Computed values

formula	space group	system	theory	remark	result
gaseous Mo(MeCp)(NO)	-	name: (methylcyclopentadienyl)(nitrosyl)molybdenum	binary-encounter-Bethe (BEB) theory on G0W0 levels//ωB97X-D3(BJ)	not checked against measurements; a ground state's spin is unsure	total electron-impact ionization cross section at 8 eV 0.352 Å²; total electron-impact ionization cross section at 10 eV 1.65 Å²; total electron-impact ionization cross section at 12 eV 3.28 Å²; total electron-impact ionization cross section at 15 eV 5.94 Å²; total electron-impact ionization cross section at 20 eV 11.1 Å²; total electron-impact ionization cross section at 30 eV 18.3 Å²
α-GaN	-	Fe_Ga-F_i complex, charge -1, spin 5/2, about Cs symmetry, nucleus: N with 3 Ga at 1.88 to 1.96 Å and 1 Fe at 2.06 Å, 2.06 Å from the atom with the most spin	HSE06	-	isotropic ¹⁴N hfcc 6.22 MHz; dipolar hyperfine coupling T of ¹⁴N (A∥ = A_iso + 2T) 1.33 MHz; e²Qq/h (¹⁴N) -1.01 MHz; quadrupolar asymmetry parameter ηQ 0.50; Voronoi spin population of the atom 0.156 electrons; net s-electron spin within the atom's projector augmented-wave sphere 0.012 electrons
near-interface Si dangling bond with three Si back-bonds at HfO2/Si(001)	-	0.6 Å into the Si from interface 1, the upper (001) face of Si against HfO2, total charge 0, reaction: Si-H + HF → Si-F + H2	HISS	one path at one site in one model; an end point may not be fully relaxed; not checked against measurements	initial-state energy relative to the isolated neutral passivated site and gas-phase HF 0.20 eV; ΔE_rxn (separated reactants → separated products) -0.66 eV
pristine Pt(111) surface	-	reaction Ta(NMe2)5 → Ta(NMe2)4* + NMe2* (dissociative adsorption), periodic surface cell, 1.07 nm²	rev-vdW-DF2//r²SCAN+rVV10	not checked against measurements; a structure isn't fully relaxed; its electronic state is in doubt	energy of reaction from isolated reactants to product, at the best site identified -2.38 eV
InAs(110) (clean surface)	-	Cl atom (in ClMoO2; bonded to Mo) of the adsorbed product of the step MoO2Cl2 → MoO2Cl* + Cl*, coverage = 0.64/nm2	HSE06 ΔSCF on r²SCAN+rVV10 geometries	not checked against measurements; the product may have lower forms; less sure, as electrons probably drifted into a level that the hole pulls down	Cl 2p3/2 binding energy shift relative to Cl bonded to Mo in gas-phase MoO2Cl2 -2.38 eV
InF3(01-12) slab	-	ligand transfer F* + GaCl3 → Cl* + GaFCl2, which hands Cl to a top In atom (originally bonded to 6 F), 1.17 nm^2 surface supercell	rev-vdW-DF2//r²SCAN+rVV10	not checked against measurements	E(most strongly bound state found) − E(separated reactants) -1.87 eV; reaction energy from the most strongly bound state found to the separated products 1.86 eV
α-Al2O3	-	point defect Sc_Al, spin-1/2 defect with q = -1, phonon-electron scattering omitted, mean over crystal directions	HSE06 (partly with r²SCAN force constants) + T-matrix and Boltzmann transport	the same calculation in r2SCAN missed its lab check on dopants that give free carriers; the defect's scattering is probably a little low; leaves out scattering by the defect's spin or reorientation	κ_lat(300 K) at a defect concentration of 1×10¹⁷ cm⁻³ 37.3 W/(m·K); lattice component of the thermal conductivity at 300 K with 1 × 10¹⁸ defects per cm³ 37.2 W/(m·K); lattice thermal conductivity at 300 K for a defect concentration of 1 × 10¹⁹ cm⁻³ 36.0 W/(m·K); phononic thermal conductivity at 300 K with 1 × 10²⁰ defects per cubic centimeter 29.2 W/(m·K); κ_lat(300 K) at a defect concentration of 1×10²¹ cm⁻³ 15.6 W/(m·K)
(2×2)-O/Ru(0001) (0.25 ML, hcp hollow)	-	F atom (in F5W; bonded to W; F-W 1.83 Å; one of 2 alike) of the adsorbed product of the step WF6 → WF5* + F*, coverage = 0.99/nm2	r²SCAN ΔSCF on r²SCAN+rVV10 geometries	its lab check passed, but had no case like this; the product may have lower forms	F 1s core-level binding energy (CLBE, Fermi-level reference, aligned to one measured peak) 684.88 eV
amorphous In-Zn oxide (In:Zn = 1:5)	-	O atom (bonded to 1 In and 2 Zn; to 1 In and 3 Zn without the defect; 2.73 Å from the defect) at an O vacancy holding two H (charge 0; as two H on metals; the missing O was bonded to 4 Zn; nearest metals Zn at 1.7 Å, Zn at 2.0 Å, Zn at 2.1 Å, Zn at 2.6 Å and In at 3.1 Å)	LAK on r²SCAN geometries	such values missed their lab check; a learned potential made the glass	NQCC C_Q for ¹⁷O 4.63 MHz
isolated Ti adatom at a close-packed step edge of Ag(100)	-	-	PBEsol	the same calculation in r2SCAN+rVV10 missed its lab check on metal adatoms; the adatom is metastable, as it's lower once it enters or rearranges the surface	step-foot adsorption energy, E_ads = E(slab+atom) − E(slab) − E(atom) -3.938 eV
c-BN	-	V_B-H_i complex, charge -1, spin 1/2, about Cs symmetry, nucleus: N with 4 B at 1.56 to 1.58 Å, 2.43 Å from the atom with the most spin, mean of 2 alike	HSE06	-	isotropic ¹⁴N hfcc 7.91 MHz; dipolar hyperfine coupling T of ¹⁴N (A∥ = A_iso + 2T) 2.81 MHz; e²Qq/h (¹⁴N) 0.21 MHz; quadrupolar asymmetry parameter ηQ 0.04; Voronoi spin population of the atom 0.044 electrons; net s-electron spin within the atom's projector augmented-wave sphere 0.003 electrons
single adatom of W on Ta(110) with one quarter of its top-layer sites taken by Mg	-	-	transition-state theory on RPBE with r²SCAN+rVV10's prefactor	not checked against measurements; the adatom is metastable, as it's lower once it enters or rearranges the surface; the added element's arrangement is assumed; the prefactor is assumed, and may be tenfold off	per-path rate constant for adatom exchange with a surface atom at 25 °C 0.020 s⁻¹; per-path rate constant for adatom exchange with a surface atom at 100 °C 15 s⁻¹; per-path rate constant for adatom exchange with a surface atom at 250 °C 27000 s⁻¹; per-path rate constant for adatom exchange with a surface atom at 400 °C 1.8e+06 s⁻¹
IrAl3	#194	free-standing (11-20) nanofilm (thickness 1.49 nm), conduction along [0001] at 300 K, 7 atomic planes thick	PBEsol + non-self-consistent spin-orbit coupling on rescaled r²SCAN geometries	not checked against measurements	width-normalised ballistic conductance for a chemical potential shift of -0.2 eV 3.76 G₀/nm; width-normalised ballistic conductance for a chemical potential shift of -0.1 eV 3.82 G₀/nm; width-normalised ballistic conductance for a chemical potential shift of +0.1 eV 3.69 G₀/nm; width-normalised ballistic conductance for a chemical potential shift of +0.2 eV 4.33 G₀/nm
P21/c ZrO2 with 12.5% Ce on the cation sublattice in a layered arrangement that sequentially fills neighboring cation planes normal to the polar-phase a axis	-	Zr28Ce4O64 periodic cell, no epitaxial constraint, relaxed lattice	PBEsol	-	mean static relative permittivity at constant strain 22.3; lowest principal clamped static permittivity ε^S 18.6; intermediate principal value of the clamped static dielectric tensor 23.0; highest principal static k value at fixed strain 25.2
reaction Rh(acac)(cod)* → Rh(CH3C(O)CHC(CH2)O)(cod)* + H* on Rh(211) precovered with 7.9 O per nm²	-	1.78 nm² cell, acac: acetylacetonate, cod: 1,5-cyclooctadiene	optB88-vdW//rev-vdW-DF2	the same calculation in rev-vdW-DF2 missed its lab check on clean surfaces' barriers; the clean surface was searched harder than the layer; it binds differently on the clean surface	transition-state destabilisation relative to the clean surface, both energies referenced to the gas (positive = less stable) 2.42 eV
bare Co(0001) surface	-	surface Co atom (bonded to 9 Co, and to N of the adsorbate; 0.2 Å above the adsorbate-free surface's top heavy atom) beside intact adsorbed NH3, coverage = 1.19/nm2	r²SCAN on r²SCAN+rVV10 geometries	-	Q_Bader of Co (ground state) 0.15 e; Q_Bader of Co (final state, incl. core-hole charge) 0.04 e; ground-state local spin moment of Co 1.81 μ_B; on-site spin magnetic moment μs of Co (XPS final state, with core hole) 0.55 μ_B
rhombohedral YOF	R-3m	Rh on Y's site	DD-RSH-CAM	-	shortest Rh–O separation, defect charge +3 1.73 Å; Rh displacement from the ideal lattice site, charge state +3 0.25 Å; shortest Rh–O separation, defect charge +2 1.79 Å; Rh displacement from the ideal lattice site, charge state +2 0.31 Å; shortest Rh–O separation, defect charge +1 1.87 Å; Rh displacement from the ideal lattice site, charge state +1 0.30 Å
gaseous SbClBr	-	name: bromochloroantimony	binary-encounter-Bethe (BEB) theory on G0W0 levels//ωB97X-D3(BJ)	this method missed its lab check	maximum total ionisation cross section by electron impact 12.7 Å²
reaction AlH3(N(CH3)3)* → AlH3* + N(CH3)3* on Al-terminated γ-TiAl(110) precovered with 6.6 I per nm²	-	cell cross-section 1.37 nm^2	harmonic transition-state theory on RPBE//rev-vdW-DF2	the surface itself rearranges; the layer rearranges into a higher form than its reference, and a lower one may exist; may include a further rebuilding of the surface; any barrier to entering the layer is left out; no saddle, and the path may rise further; may be too fast, as any rise to the separated fragments isn't counted	log10 γ (reaction probability per gas-phase collision with the surface, no blocking by the layer, 300 °C) -13.6
aqueous [WO2(C4H3O5)(OH)]²⁻	-	distorted octahedral, singlet, ligand bound by 1 alcohol O and 2 carboxyl O; ligand, in any protonation state: L-malate	ωB97M-V/SMD//B3LYP-D4 with no outer waters	-	W charge in Knizia's intrinsic atomic orbital scheme 2.04 e; intrinsic atomic orbital charge on the L-malate ligand -2.02 e; mean IAO partial charge per oxo oxygen -0.78 e; IAO partial charge of the OH ligand -0.45 e; charge of the most positive hydrogen atom in the intrinsic atomic orbital basis 0.402 e
monoclinic HfO2	P21/c	W on Hf's site next to a vacancy of O, on the O site with 3 Hf neighbours at a mean 2.08 Å, net spin 1 μB at charge +3 and 2 μB at charge +2	r²SCAN	the spin is unsure; the pair isn't bound at some charges; such values missed their lab check	lattice relaxation energy in charge state +3, starting from the relaxed structure of charge state +2 0.97 eV; SHR in charge state +3, from the geometry of charge state +2 23; effective phonon energy ħΩ in charge state +3, along the +3/+2 configuration coordinate 36 meV; lattice relaxation energy in charge state +2, starting from the relaxed structure of charge state +3 0.96 eV; SHR in charge state +2, from the geometry of charge state +3 22; effective phonon energy ħΩ in charge state +2, along the +3/+2 configuration coordinate 35 meV
H interstitial in an amorphous In-Al mixed oxide (In:Al = 2:1 by moles of metal)	-	Fermi energy at EC, chemical potential set by ½H2	r²SCAN	a learned potential made the glass; not checked against measurements; some of its traps are shallow in r2SCAN, and may ionise in a larger cell	σ(E_f) over sites, q = -1 0.35 eV
AsH3/Ge(100)-(2×1) with OH and H on opposite ends of each dimer and every OH on the same side of the row	-	molecular adsorption, coverage 0.78 nm⁻²	rev-vdW-DF2//r²SCAN+rVV10	not checked against measurements	E_ads (negative for stable adsorption) -0.28 eV
W2C	#162	Y in solid solution, element-rich limits at μi = μi(pure element) or where a vacancy formation energy reaches zero, other compounds neglected	PBEsol on r²SCAN geometries	the same calculation in r2SCAN missed its lab check	activation energy for W-vacancy-mediated diffusion at equilibrium under W-rich conditions, referenced to the most stable site 4.91 eV; activation energy for W-vacancy-mediated diffusion at equilibrium under C-rich conditions, referenced to the most stable site 4.80 eV